Crystal	Space group	System	Functional	Result
PtCd	P4/mmm	(101) surface	DFT-r2SCAN	vacuum work function 4.68 eV
Th2Ir2Pt4Ga	C2/m	-	DFT-r2SCAN	D_calc 16.89 g/cm3; ΔE vs. competing phases 19 meV/atom; density of states at the Fermi level 0.35 per eV per atom
TlNi15AlSi7O32	Cm	-	r2SCAN+U	magnetic moment 0.00 Bohr magnetons per atom
Sr₂RhH₆ (111)	Fm-3m	-	DFT-r2SCAN	vacuum work function 1.04 eV